{"formula": "Sr₃SiO(010)/trigonal SiO₂(01-11) stack, coincidence cell 2", "xc": "r²SCAN+rVV10", "shortest distance across [Å]": 1.58}